Calculated properties

the reaction Ir(EtCp)(chd)* + O* → Ir(cyclo[C(CHCH3)CHCHCHCH])(chd)* + OH* on Ir(111) precovered with 5.0 O per nm² (1.61 nm² cell, chd: 1,3-cyclohexadiene) was studied in rev-vdW-DF2 (remark: this method missed its lab check on clean surfaces' barriers; the clean surface's cell may differ in width), where its ΔEa,app (covered − clean), with gas-phase reference states equals 0.15 eV.

Within binary-encounter-Bethe (BEB) theory on Hartree-Fock orbitals with an ωB97M-V threshold, gaseous ScF (name: scandium monofluoride) (remark: not checked against measurements; its ionization threshold is unsure; spin-contaminated) is found to have a total cross section for ionization by electron impact at 8 eV of 0.815 Å², a total cross section for ionization by electron impact at 10 eV of 1.77 Å², a total cross section for ionization by electron impact at 12 eV of 2.52 Å², a total cross section for ionization by electron impact at 15 eV of 3.30 Å², a total cross section for ionization by electron impact at 20 eV of 4.28 Å² and a total cross section for ionization by electron impact at 30 eV of 5.36 Å².